{"formula": "NaErS2", "sg": "R-3m", "case": "electrons", "xc": "HSE06", "thermopower at 300 K for a doping level of 1e+18 cm⁻³ [uV/K]": -529, "thermopower at 300 K for a doping level of 1e+19 cm⁻³ [uV/K]": -332, "thermopower at 300 K for a doping level of 1e+20 cm⁻³ [uV/K]": -151, "thermopower at 300 K for a doping level of 1e+21 cm⁻³ [uV/K]": -41}
{"formula": "Au₂O₇Se₂", "sg": "Pba2, no. 32", "case": "calculated at 300 K", "xc": "r²SCAN+rVV10", "median phonon MFP for thermal transport [nm]": 27, "median group speed of heat-conducting phonon modes [km s⁻¹]": 1.7, "median lifetime of the phonons responsible for heat conduction [ps]": 14}